First-principles data

Formula, Symmetry, System, Functional, Result
CaSn2Sb2, "P-3m1, #164", lattice parameters set to CaZn2Sb2 values, LDA, average DOS within approximately ±0.2 eV of the Fermi level 0.463 states/eV per atom
ordered Ge0.25Si0.75, "P3m1, #156", -, GFN1-xTB (tight binding), calculated energy gap 0.40 eV